Task: estimate the r2SCAN, harmonic result for ZnGa26N27 (F-43m) (element: N).
Answer: r2SCAN rms vibrational amplitude of N per Cartesian direction at 298 K 0.063 Å